First-principles data

1. RuLi3O4 in P2/c, neutral vacant Li site (site 2 of 3), 32 atoms/cell: DFT-PBEsol (remark: doubtful: the moment doesn't fit the electron count, so bands are partly filled on this k-mesh) total magnetization of the cell 0.655 μ_B, largest local spin magnetic moment μ_spin 1.288 μ_B
2. Ba4SiGe in R-3m, neutral vacant Ba site (next to 3 Ge and 1 Si), 24 atoms/cell: WC (remark: doubtful) total magnetization of the cell 0.000 μ_B, largest local spin magnetic moment μ_spin 0.000 μ_B
3. GaCr3Mn2S8 in R-3m, neutral antisite Cr on the S sublattice (next to 2 Cr, 1 Ga and 1 Mn), 28 atoms/cell: vdW-DF total magnetization of the cell 0.000 μ_B, largest local spin magnetic moment μ_spin 4.287 μ_B
4. vanadium(IV) selenide, neutral antisite vanadium on the Se sublattice in a sheet, 36 atoms/cell: optPBE-vdW (remark: doubtful: the moment doesn't fit the electron count, so bands are partly filled on this k-mesh) total magnetization of the cell 5.209 μ_B, largest local spin magnetic moment μ_spin 0.692 μ_B
5. NiLaO3 in R-3c, Rh replacing Ni, 12.5% Rh substitution: DFT-HSE06 (remark: doubtful) total magnetization of the cell 7 μ_B, largest local spin magnetic moment μ_spin 1.502 μ_B
6. La2SnO5 in Pbam, P substituting for O (next to 4 La), 1 in 20: DFT-PBEsol total magnetization of the cell 1 μ_B, largest local spin magnetic moment μ_spin 0.452 μ_B
7. RhBiBr6, neutral vacant Bi site in a sheet, 32 atoms/cell: vdW-DF2 total magnetization of the cell 3 μ_B, largest local spin magnetic moment μ_spin 0.330 μ_B
8. PuSrO4 in R-3m, N replacing O (4-fold site), 1/16 substitution: DFT-r2SCAN total magnetization of the cell 7 μ_B
9. TiP2O6F2 in P-3, Ge substituting for P, 1 in 6: r2SCAN+rVV10 (remark: doubtful: the moment doesn't fit the electron count, so bands are partly filled on this k-mesh) total magnetization of the cell 0.778 μ_B, largest local spin magnetic moment μ_spin 0.049 μ_B
10. CsCaMnCl6 in C2, neutral Cu interstitial, 27-atom cell: r2SCAN+rVV10 (remark: doubtful: the moment doesn't fit the electron count, so bands are partly filled on this k-mesh) total magnetization of the cell 14.49 μ_B, largest local spin magnetic moment μ_spin 4.408 μ_B
11. ilmenite-type zinc metasilicate in R-3, Au replacing Si, 1/8 substitution: DFT-PBEsol total magnetization of the cell 1 μ_B, largest local spin magnetic moment μ_spin 0.344 μ_B
12. YGe2TaO8 in I-4, neutral vacant Ge site (site 2 of 2), 24 atoms/cell: PBEsol+SOC total magnetization of the cell 3.999 μ_B, largest local spin magnetic moment μ_spin 0.612 μ_B, maximum on-site orbital magnetic moment (absolute value) 0.006 μ_B
13. zinc-blende CdTe in F-43m, W substituting for Cd, 1 in 16: DFT-PBEsol (remark: doubtful) total magnetization of the cell 0.248 μ_B, largest local spin magnetic moment μ_spin 0.160 μ_B
14. InOsCa2O6 in P21/c, neutral vacant Ca site, 40 atoms/cell: MS-B86bl (remark: not the ground state) total magnetization of the cell 10 μ_B, largest local spin magnetic moment μ_spin 1.810 μ_B
15. huanzalaite (magnesium wolframate), Au replacing Mg, 1/4 substitution: AM05 (remark: doubtful: the moment doesn't fit the electron count, so bands are partly filled on this k-mesh) total magnetization of the cell 0.600 μ_B, largest local spin magnetic moment μ_spin 0.281 μ_B
16. LN-type zinc metatitanate, Ag replacing Zn, 25% Ag substitution: OFR2 total magnetization of the cell 0.999 μ_B, largest local spin magnetic moment μ_spin 0.379 μ_B
17. L10 CoPt in P4/mmm, Pb substituting for Co, 1 in 16: DFT-r2SCAN (remark: doubtful) total magnetization of the cell 36.37 μ_B
18. H4CoO2Br2 in C2/m, neutral Co-on-Br antisite, 27-atom cell: DFT-PBEsol total magnetization of the cell 9 μ_B, largest local spin magnetic moment μ_spin 2.397 μ_B
19. B4P2AsSb in P-4m2, neutral vacant As site, 32 atoms/cell: r2SCAN+D4 total magnetization of the cell 1 μ_B, largest local spin magnetic moment μ_spin 0.107 μ_B
20. US2O9 in P-1, N replacing O (site 2 of 9), 5.56% N substitution: LDA+U total magnetization of the cell 1 μ_B, largest local spin magnetic moment μ_spin 0.748 μ_B
21. AlSnO3 in P-31m, Zn substituting for Al, 1 in 6: DFT-r2SCAN total magnetization of the cell 1 μ_B, largest local spin magnetic moment μ_spin 0.158 μ_B
22. Pb2NaCsBr6 in R3, neutral native Na interstitial, 30 atoms/cell: DFT-PBEsol (remark: doubtful: the moment doesn't fit the electron count, so bands are partly filled on this k-mesh) total magnetization of the cell 0.565 μ_B, largest local spin magnetic moment μ_spin 0.064 μ_B
23. AgRhP2O8 in P-1, neutral native P interstitial, 36 atoms/cell: HISS total magnetization of the cell 1 μ_B, largest local spin magnetic moment μ_spin 0.640 μ_B
24. BiNiF5 in C2/c, S replacing F (site 1 of 3), 1/20 substitution: DFT-r2SCAN (remark: not the ground state) total magnetization of the cell 9 μ_B, largest local spin magnetic moment μ_spin 1.798 μ_B